Computed values

Formula	System	Functional	Remark	ΔG‡(TS1) relative to separated reactants (Ge–O formation + 2 H transfers, 25 °C) [kJ/mol]
the aqueous cleavage of the Ge-Si bond of Ge(SiH3)(OH)2-SiH3 (a cluster model of SiGe) by water	4 further explicit waters, in pure water, associative path	ωB97M-V/C-PCM//B3LYP-D4	this method missed its lab check; in ωB97M-V/SMD it lies below a neighboring minimum, so is no barrier from that side	90.0